| crystal | symmetry | functional | theoretical E_gap [eV] |
|---|---|---|---|
| TaMn2B4 | Immm, No. 71 | r²SCAN | 0.00 |